When Cr at the Σ11 symmetric tilt grain boundary of bcc Mo with boundary plane (113) and tilt axis [11̄0] (areal solute density 1/0.99 nm⁻²) is calculated with DFT-PBEsol (remark: the same calculation in r2SCAN missed its lab check), the E_seg at the most favorable segregation site, relative to a substitutional site in bulk Mo (negative if bound) is -0.80 eV.